Calculated properties

hexagonal boron nitride, N(B) center, at the measured lattice, charge +1, spin 1/2, about D3h symmetry, nucleus: B with 3 N at 1.42 to 1.48 Å, 2.5 Å from the atom with the most spin, mean of 6 alike | PBEsol on HSE06 geometries | isotropic ¹¹B hyperfine coupling a -2.78 MHz | axial ¹¹B hyperfine coupling b (A∥ = a + 2b) 0.58 MHz | quadrupole coupling eQVzz/h of ¹¹B 3.12 MHz | net spin on the atom (in its Voronoi cell) 0.015 electrons